DFT results

Within hybrid DFT (HSE06), a substitutional Cu impurity at the Si site (Cu(Si)) in 3C-SiC (3C polytype, charge -2, spin 1/2, about C1 symmetry, nucleus: Cu with 4 C at 2.01 to 2.04 Å, part of the defect and with the most spin) (remark: transition-metal guests' couplings missed their lab check; much of the isotropic part may be the PAW potential's error; the orbital term is left out, and may be large) is found to have an isotropic ⁶³Cu hyperfine coupling a of -151 MHz.